* non-crystalline InGaZnO<sub>4</sub> formed by cooling at 270 kelvin per picosecond, O atom (bonded to 2 In, 1 Ga and 1 Zn at 1.84 to 2.32 Å), non-defective cell, melt-quench realization 2: LAK on r2SCAN geometries (remark: such values missed their lab check; a learned potential made the glass; the sign means little, as η is near 1) nuclear quadrupole coupling constant C_Q of ¹⁷O 3.35 MHz